Calculated properties

orthorhombic TiBa2S4 in Pnma, #62, Ti_i, optimal growth conditions for forming the defect / r2SCAN+rVV10 with HSE06 band edges (remark: From another starting structure this defect rearranged the whole cell, so a lower form exists, its energies are upper limits, and its levels may be wrong) / formation energy with Fermi level at valence band top (charge -2) 9.73 eV